{"formula": "amorphous ZrF4", "case": "reaction ZrI* + F* + HI(g) → ZrI2* + HF(g) at a top Zr atom (originally bonded to 6 F), 1.39 nm² cell", "xc": "HSE06-D3(BJ)//r2SCAN+rVV10", "remark": "not checked against measurements; one site of one small amorphous model", "reaction energy of the ligand's uptake [eV]": 0.41}
{"formula": "GaN(0001) at θ(F) = 0.75 ML with respect to top-layer Ga", "case": "reaction Ga* + F* + C2H6(g) → Ga(C2H5)* + HF(g) at a top Ga atom (originally bonded to 3 N and 3 F), A = 1.40 nm² per surface cell", "xc": "r2SCAN+rVV10", "remark": "not checked against measurements; the polar slab has an unscreened field", "reaction energy of the ligand's uptake [eV]": 0.82}
{"formula": "fluorinated (-111) surface of monoclinic ZrO2 with 18.0 F atoms per nm²", "case": "reaction Zr* + F* + HNMe2(g) → Zr(NMe2)* + HF(g) at a top Zr atom (originally bonded to 6 F; already out on the surface, 6.4 Å from its lattice site), surface: rebuilt, cell area: 1.33 nm²", "xc": "ωB97M-V//r2SCAN+rVV10", "remark": "not checked against measurements; includes a rearrangement of the surface; the surface has many rebuilt forms, and lower ones may exist; the surface is metastable, as it has a lower form", "reaction energy of the ligand's uptake [eV]": 0.69}
{"formula": "ZnF2(101) slab", "case": "reaction Zn(CH3)* + F* + CH4(g) → Zn(CH3)2* + HF(g) at a top Zn atom (originally bonded to 5 F), A = 1.32 nm² per surface cell", "xc": "ωB97M-V//r2SCAN+rVV10", "remark": "not checked against measurements; a state may be metastable", "reaction energy of the ligand's uptake [eV]": 2.20}
{"formula": "CoCl2(10-14) slab", "case": "reaction Co(N2H4)* + N2H4(g) → Co(N2H4)2* at a top Co atom (originally bonded to 5 Cl), A = 1.49 nm² per surface cell", "xc": "RPBE//r2SCAN+rVV10", "remark": "not checked against measurements; its electronic state is in doubt", "reaction energy of the ligand's uptake [eV]": -0.69}
{"formula": "adsorbate-free wurtzite ZnO(10-10)", "case": "reaction Zn(dmae)* + Hdmae(g) → Zn(dmae)2* + H* (on O) (dmae = 2-dimethylaminoethoxide) at a top Zn atom (originally bonded to 3 O), A = 1.34 nm² per surface cell", "xc": "RPBE//r2SCAN+rVV10", "remark": "not checked against measurements; crowded by its periodic images", "reaction energy of the ligand's uptake [eV]": -0.60}
{"formula": "ScF3(100) at its fivefold site", "case": "reaction Sc(CH3COO)2* + F* + CH3COOH(g) → Sc(CH3COO)3* + HF(g) at a top Sc atom (originally bonded to 5 F), 1.62 nm² cell", "xc": "RPBE//r2SCAN+rVV10", "remark": "not checked against measurements; a state may be metastable; includes a rearrangement of the surface", "reaction energy of the ligand's uptake [eV]": 1.15}
{"formula": "GaF3(01-12) carrying one additional GaF3 formula unit", "case": "reaction Ga* + TMEDA(g) → Ga(TMEDA)* (TMEDA = tetramethylethylenediamine) at the added Ga atom (originally bonded to 6 F), A = 2.01 nm² per surface cell", "xc": "RPBE//r2SCAN+rVV10", "remark": "not checked against measurements", "reaction energy of the ligand's uptake [eV]": -1.97}
{"formula": "non-crystalline HfOF2", "case": "reaction Hf(acac)* + F* + Hacac(g) → Hf(acac)2* + HF(g) at a top Hf atom (originally bonded to 6 F), A = 1.39 nm² per surface cell", "xc": "ωB97M-V//r2SCAN+rVV10", "remark": "not checked against measurements; a state may be metastable; one site of one small amorphous model", "reaction energy of the ligand's uptake [eV]": -0.50}
{"formula": "clean (01-12) facet of α-Fe2O3", "case": "reaction Fe(hfac)2* + Hhfac(g) → Fe(hfac)3* + H* (on O) at a top Fe atom (originally bonded to 5 O), A = 1.35 nm² per surface cell", "xc": "HSE06-D3(BJ)//r2SCAN+rVV10", "remark": "not checked against measurements; a state may be metastable; crowded by its periodic images", "reaction energy of the ligand's uptake [eV]": -1.72}
{"formula": "YF3(010) with one added YF3 unit", "case": "reaction Y(acac)* + F* + Hacac(g) → Y(acac)2* + HF(g) at the added Y atom (originally bonded to 6 F), 1.66 nm² cell", "xc": "HSE06-D3(BJ)//r2SCAN+rVV10", "remark": "not checked against measurements", "reaction energy of the ligand's uptake [eV]": 0.06}
{"formula": "CdF2(111) slab", "case": "reaction Cd* + CO(g) → Cd(CO)* at a top Cd atom (originally bonded to 7 F), A = 1.50 nm² per surface cell", "xc": "r2SCAN+rVV10", "remark": "not checked against measurements", "reaction energy of the ligand's uptake [eV]": -0.40}